| Compound | Case | Method | Remark | Solution energy (taking up hexagonal La2O3 and giving off monoclinic ZrO2) [eV per La] | Change on doping in the vacuum-level step (face near the dopants minus far face) [eV] |
|---|---|---|---|---|---|
| isolated slab with 6 metal-atom layers built from bulk P21/c ZrO2 in the (-111) orientation | 2×1 cell with bare faces: 2 La substituted for Zr, 1 V_O, 89 Å² cell, dopant layer = 2nd cation layer from the surface | r²SCAN on r²SCAN+rVV10 geometries | not checked against measurements | 0.864 | -0.18 |